ZrS2 (zirconium disulfide) [P2_1/c], (001) facet, 9.3-Å-thick slab; DFT-PBE; electron affinity χ 4.19 eV
MgSb2O6 (magnesium antimonate) [P4_2/mnm], (100) facet, 9.5-Å-thick slab; DFT-r2SCAN; electron affinity χ 6.30 eV
baddeleyite-type TiO2 [P21/c], (001) surface, 9.9 Å film; DFT-PBEsol; electron affinity χ 4.95 eV; vs expt.: TiO2 (phase not stated): electron affinity = 4.2 eV (approximate, solar cell photoanode)
CdZnTe2 [P3m1], (11-20) surface, 4.5 Å film; DFT-PBE; electron affinity χ 3.23 eV
GaAl5P2As4 [Cm], (010) facet, 6.0-Å-thick slab; DFT-PBE; electron affinity χ 4.95 eV
Mg2ZnO3 [Immm], (001) facet, 18.1-Å-thick slab; DFT-PBE; electron affinity χ 2.92 eV
beta-stannous fluoride, (001) facet, 12.4-Å-thick slab; HSE06@PBE (remark: doubtful: the cells may differ in a second way, such as a distortion that only some of them made, so their differences needn't come from the stated change); electron affinity χ 1.99 eV
InAl3N4 [P3m1], (11-20) surface, 6.4 Å film; DFT-PBEsol; electron affinity χ 4.00 eV
chalcopyrite zinc silicon arsenide, (110) facet, 5.9-Å-thick slab; DFT-PBEsol; electron affinity χ 5.14 eV
WMoTe4 [Cm], sheet, 1 layer; rVV10; electron affinity χ 3.90 eV
SnSiO4 [Cmmm], (010) facet, 6.5-Å-thick slab; DFT-PBE; electron affinity χ 5.99 eV
anatase hafnia, (110) facet, 7.1-Å-thick slab; AM05; electron affinity χ 2.24 eV; vs expt.: HfO2 (phase not stated): electron affinity = 2.5 eV